Computed values

When BiSbSSe2 in Pm is calculated with vdW-DF-cx, the energy of mixing ΔE_mix (reference states: Sb2SSe2 and Bi2SSe2, both in space group R3m) is 1.089 meV per atom.